Computed values

Formula	System	Method	Surface deformation energy [eV]	ΔE_def of the adsorbate [eV]	Adsorbate-surface interaction energy E_int at the adsorbed geometry [eV]	Nonlocal vdW term of the adsorption energy [eV]
hydroxylated monoclinic HfO2(001) (7.6 bridging OH per nm²) with adsorbed SF6	adsorbed without dissociation, 0.95/nm²	r2SCAN+rVV10	0.01	0.01	-0.39	-0.27